{"compound": "the gas-phase reaction MoO2Cl2 + C6H5OH → MoO2(OC6H5)Cl + HCl", "system": "second reactant: a molecular model of a phenolic hydroxyl; surface modeled: an oxidised carbon mask, or a resist", "method": "ωB97X-D3(BJ)", "Mo-O distance (new bond, first product) [Å]": 1.86, "Mayer bond order of the new Mo-O bond in the first product": 0.89, "Hirshfeld stockholder charge on the first product's molybdenum atom [e]": 0.94, "length of the newly formed H–Cl bond in the second product [Å]": 1.28, "MBO of the newly formed H–Cl bond in product 2": 0.99}
{"compound": "α-cristobalite SiO2(101) with a single-silanol density of 4.9 nm⁻²", "system": "reaction O-H* + SiH3(NiPr2) → O-SiH2(NiPr2)* + H2 (first ligand exchange), simulation cell of area 1.63 nm²", "method": "HSE06-D3(BJ)//r2SCAN+rVV10 with a CCSD(T) cluster correction", "remark": "not checked against measurements", "energy change on reactant adsorption (adsorbed minus separated) [eV]": -0.88, "overall reaction energy ΔE (isolated reactants → isolated products) [eV]": -1.57, "net energy change for adsorption plus surface reaction, starting from separated reactants and excluding product desorption [eV]": -1.65, "desorption energy E_des of the gaseous product [eV]": 0.08}
{"compound": "bare Cu(111)", "system": "ordered monolayer of the phosphonic acid C18H39O3P (R-PO(OH)2 → RPO3* + H2, R = octadecyl)", "method": "BEEF-vdW on rev-vdW-DF2 geometries", "remark": "this kind of calculation missed its lab check; at one density or more, includes a rearrangement of the surface", "SAM packing density with the lowest energy per adsorbate (3.64 vs 4.55 vs 5.21) [molecules/nm²]": 4.55}
{"compound": "the gas-phase reaction CH2C(NH2)NH2 → CH2C(NH)NH2 + H", "method": "a collision-limit estimate on PBE0-D3(BJ) with Lindemann falloff", "remark": "not checked against measurements", "log10 of the upper-bound first-order rate constant (s⁻¹) at 300 °C under 100 Pa of N2": -14.5}
{"compound": "low-density non-crystalline InGaZnO4 (mass density 5.53 g/cm³)", "system": "O atom (bonded to 3 Ga; 2.64 Å from the defect) at interstitial H (charge +1; as a hydroxyl; nearest metals Ga at 2.4 Å, In at 2.7 Å, Ga at 2.8 Å, Zn at 2.9 Å and Ga at 2.9 Å)", "method": "r2SCAN", "remark": "not checked against measurements; a learned potential made the glass; without the cell's charged background, about 0.2 eV higher per unit of positive charge; with the core hole its sign may differ", "initial-state ΔBE(O 1s) vs. the O mean in the defect-free film [eV]": 0.90, "defect-induced initial-state shift in the O 1s binding energy of the same atom [eV]": 0.14}
{"compound": "OH-terminated amorphous HfO2 (6.7 OH nm⁻²)", "system": "reaction O-H* + HfCp(OMe)3 → O-Hf(OMe)3* + CpH (HfCp(OMe)3 = (cyclopentadienyl)trimethoxohafnium) at a full inhibitor layer of bis(dimethylamino)dimethylsilane (bound by SiMe2(NMe2)2 + H* → SiC4H12N* + C2H7N; 1.7 per nm²), less one molecule per cell,, at a gas pressure of 10 Pa, in a 1.19 nm² simulation cell", "method": "transition-state theory on optB88-vdW//r2SCAN+rVV10", "remark": "not checked against measurements; a higher saddle may lie on the way; one patch of a glass that a learned potential made; with estimated vibrations", "log10 of the first-order rate constant for reaction of the adsorbed species, in s⁻¹, at 250 °C": 3.7}
{"compound": "TiN(100) (clean surface)", "system": "reaction Ru(EtCp)(dmpd) → Ru(EtCp)* + dmpd* (Ru(EtCp)(dmpd) = (2,4-dimethylpentadienyl)(ethylcyclopentadienyl)ruthenium), at a gas pressure of 10 Pa, in a 1.16 nm² simulation cell", "method": "transition-state theory on rev-vdW-DF2//r2SCAN+rVV10", "remark": "this method missed its lab check on sticking probabilities; a higher saddle may lie on the way; crowded by its periodic images; the product can fall back, so it assumes a further step that takes 1 s", "log10(r_net / s⁻¹) per site at 150 °C, competing reactions neglected": -6.3, "log10(r_net / s⁻¹) per site at 250 °C, competing reactions neglected": -6.8, "log10(r_net / s⁻¹) per site at 350 °C, competing reactions neglected": -7.9, "log10(r_net / s⁻¹) per site at 450 °C, competing reactions neglected": -8.6}
{"compound": "monolayer MoS2, with one top S in 16 missing", "system": "etch step CCl4(g) → CCl3 (near the surface, with no covalent bond to it) + Cl (on 3 Mo) (CCl4 breaking its C-Cl bond), cell area 1.40 nm²", "method": "r2SCAN+rVV10", "ΔE_ZPE for the barrier measured from the adsorbed state [eV]": -0.02, "ΔZPE of the transition state relative to the separated reactants [eV]": -0.01, "ΔZPE_ads (before reaction) [eV]": 0.01}
{"compound": "initially clean Mo(110) after adsorption of 3.6 F atoms per nm²", "system": "reaction HF(g) → F(surface) + 1/2 H2(g), cell area 0.84 nm²", "method": "RPBE//r2SCAN+rVV10", "remark": "r2SCAN+rVV10 missed its lab check", "integral reaction energy at this coverage, averaged from zero coverage [eV]": -0.99}
{"compound": "zirconium mononitride", "space_group": "Fm-3m", "system": "unsupported 0.49-nm-thick nanosheet with (110) faces, made, thickness 3 ML, temperature 300 K, current direction [1-10]", "method": "PBEsol on rescaled r2SCAN geometries", "remark": "not checked against measurements", "width-normalised ballistic conductance for a chemical potential shift of -0.2 eV [G₀/nm]": 5.15, "width-normalised ballistic conductance for a chemical potential shift of -0.1 eV [G₀/nm]": 5.03, "width-normalised ballistic conductance for a chemical potential shift of +0.1 eV [G₀/nm]": 5.55, "width-normalised ballistic conductance for a chemical potential shift of +0.2 eV [G₀/nm]": 6.02}
{"compound": "initially bare W(110), after adsorbing 28.3 F per nm²", "system": "reaction HF(g) → F(surface) + 1/2 H2(g), 0.85 nm² cell", "method": "r2SCAN+rVV10", "remark": "this method missed its lab check; a rebuilt layer, which a real surface needn't reach", "integral reaction energy at this coverage, averaged from zero coverage [eV]": -0.94}
{"compound": "Ta(NtBu)(NEt2)3 adsorbed on β-Si3N4(0001) with 6.0 OH and 6.0 NH per nm²", "system": "coverage 0.67 per nm², reacted: TaC16H40N4 (with H from the surface, unbound)", "method": "HSE06-D3//r2SCAN+rVV10", "remark": "not checked against measurements; the surface is metastable, as it has a lower form; other products may be lower", "adsorption energy with surface reaction, referenced to the gas-phase molecule (exothermic negative) [eV]": -1.47}
{"compound": "wurtzite BeO", "space_group": "P63mc", "system": "Li on Be's site, charge -1, no free-carrier scattering, 1e20 defects/cm³, averaged over directions", "method": "PBEsol (partly with r2SCAN force constants) + T-matrix and Boltzmann transport", "remark": "the same calculation in r2SCAN missed its lab check on dopants that give free carriers; the defect's scattering is probably a little low", "κ_lat(200 K) [W/mK]": 404, "κ_lat(400 K) [W/mK]": 181, "κ_lat(600 K) [W/mK]": 118}
{"compound": "S substituting for Ti at the metastable form of the coincidence interface of C54 TiSi2(001) with N-terminated TiN(111)", "system": "substituting on the most open Ti site, one solute atom per 1.38 nm², matched at 7:19 surface cells, rotated by 4.2°, TiN strained by -3.1% and -3.6%, with a the shortest axis and c the longest", "method": "r2SCAN", "remark": "not checked against measurements; an idealized interface, with no sites tried inside the TiN; the clean interface may be only metastable", "impurity segregation energy with respect to a substitutional lattice site in bulk TiSi2 (negative if bound) [eV]": -1.34}
{"compound": "reaction of Al(C2H5)3 with HCOOH to form Al(C2H5)2(HCOO) and C2H6 in the gas phase", "method": "ωB97M-V//ωB97X-D3(BJ)", "ΔH of reaction at 298 K [kJ mol⁻¹]": -223.8, "ΔrG(100 °C, 1 bar) [kJ mol⁻¹]": -210.7, "ΔrG(200 °C, 1 bar) [kJ mol⁻¹]": -207.7, "ΔrG(300 °C, 1 bar) [kJ mol⁻¹]": -204.6, "ΔrG(400 °C, 1 bar) [kJ mol⁻¹]": -201.5}
{"compound": "low-k organosilicate glass (SiCOH) with a 1:1 CH3:Si ratio (Si22C22O33H66 supercell)", "system": "one CH4 molecule, lowest-energy interstitial site of one cell, centre 2.81 Å from the nearest pristine host atom, shortest nonbonded contact H···H 2.43 Å, static configuration", "method": "r2SCAN+rVV10", "remark": "the glass is a bond-switching model", "13th highest harmonic vibrational wavenumber of the guest in the rigid glass [1/cm]": 90, "14th highest harmonic vibrational wavenumber of the guest in the rigid glass [1/cm]": 80}